rev-vdW-DF2//r2SCAN+rVV10 gives the reaction 1/2 Cl2(g) → Cl(surface) on clean GaAs(110) surface after uptake of 17.7 Cl atoms/nm² (lateral cell area of 1.35 nm²) (remark: r2SCAN+rVV10 missed its lab check on metals; a rebuilt layer, which a real surface needn't reach) an avg. reaction energy, initial coverage 13.3 nm⁻², final coverage as stated of -0.97 eV. rev-vdW-DF2//r2SCAN+rVV10 gives the reaction HF(g) → F(surface) + 1/2 H2(g) on 4H-SiC(11-20), clean before adsorbing 18.6 F nm⁻² (lateral cell area of 1.07 nm²) (remark: r2SCAN+rVV10 missed its lab check on metals; a rebuilt layer, which a real surface needn't reach) an integral reaction energy at this coverage, averaged from zero coverage of -1.30 eV. RPBE//r2SCAN+rVV10 gives the reaction N(surface) + 1/2 O2(g) → O(surface) + 1/2 N2(g) on initially bare NbN(100), after replacing 10.3 N per nm² by O (0.78 nm² cell) (remark: not checked against measurements; a rebuilt layer, which a real surface needn't reach) an integral reaction energy at this coverage, averaged from zero coverage of -2.07 eV. rev-vdW-DF2//r2SCAN+rVV10 predicts that the reaction I(g) → I(surface) on tungsten (110) surface, bare before adsorption, with 1.2 × 10¹⁴ I atoms/cm² adsorbed (lateral cell area of 0.85 nm²) (remark: r2SCAN+rVV10 missed its lab check) has an integral reaction energy at this coverage, averaged from zero coverage of -3.60 eV.